Calculated properties

## Ti$_3$MoC$_3$N (R3m), -2.25% biaxial strain in the (10-10) plane, other dimensions held
PET-MAD-S 1.6 (machine-learned potential) results
energy relative to the unstrained structure: 20.91 meV/atom
direction-averaged in-plane stress σ$_{ip}$ (positive for tension): -15.54 GPa